Computed values

Formula & Symmetry & Method & Result \\
\hline
rhombohedral Cr$_{7}$Ta$_{6}$ & R-3m, No. 166 & r2SCAN meta-GGA & elastic constant (C11) 351 GPa; elastic constant (C12) 192 GPa; elastic constant (C13) 186 GPa; elastic constant (C33) 357 GPa; elastic constant (C44) 72.7 GPa; elastic constant (C14) 0.4 GPa \\
tetragonal ZnNi$_{3}$Mn$_{2}$ & P4/mmm, No. 123 & r2SCAN meta-GGA & elastic constant (C11) 208 GPa; elastic constant (C12) 147 GPa; elastic constant (C13) 124 GPa; elastic constant (C33) 215 GPa; elastic constant (C44) 122 GPa; elastic constant (C66) 130 GPa \\
monoclinic Ga$_{3}$Ir$_{2}$Sc$_{2}$ & C2/m, No. 12 & r2SCAN meta-GGA & elastic constant (C46) 0.6 GPa \\
triclinic ZnCuP$_{2}$O$_{7}$ & P-1, No. 2 & r2SCAN meta-GGA & elastic constant (C44) 43.1 GPa; elastic constant (C55) 70.0 GPa; elastic constant (C66) 72.1 GPa; elastic constant (C14) 0.3 GPa; elastic constant (C15) 36.3 GPa; elastic constant (C16) -0.1 GPa \\
trigonal MnCa$_{2}$O$_{3}$ & P-3m1, No. 164 & r2SCAN+U & elastic constant (C11) 225 GPa; elastic constant (C12) 90.4 GPa; elastic constant (C13) 75.5 GPa; elastic constant (C33) 232 GPa; elastic constant (C44) 69.8 GPa; elastic constant (C14) -12.5 GPa \\
orthorhombic TmNiAl4 & Cmcm & r2SCAN meta-GGA & elastic constant (C44) 59.2 GPa; elastic constant (C55) 91.3 GPa; elastic constant (C66) 74.5 GPa \\
tetragonal CrRb$_{2}$H$_{5}$ & P4/mmm, No. 123 & r2SCAN meta-GGA & elastic constant (C11) 41.2 GPa; elastic constant (C12) 3.9 GPa; elastic constant (C13) 9.8 GPa; elastic constant (C33) 59.0 GPa; elastic constant (C44) 15.9 GPa; elastic constant (C66) 6.4 GPa \\
quartz-type BPO4 & P3121 & r2SCAN meta-GGA & elastic constant (C11) 178 GPa; elastic constant (C12) 38.3 GPa; elastic constant (C13) 49.1 GPa; elastic constant (C33) 243 GPa; elastic constant (C44) 118 GPa; elastic constant (C14) 11.7 GPa \\